First-principles data

Calculations on Ba2PbNbO6 (space group Fm-3m) with r2SCAN meta-GGA yield a formation enthalpy of -2.60 eV per atom.

With r2SCAN+rVV10, we obtain for PdIBr (space group P21/c) an atomic volume of 28.8 Å^3/atom.

With r2SCAN+rVV10, we obtain for LuGeTaO6 (space group P312) a magnetic moment per atom of 0.00 μB/atom.

Calculations on Pb₂ZnO₂I₂ (space group C2/m) with r2SCAN+rVV10 yield a magnetic moment per atom of 0.00 μB/atom.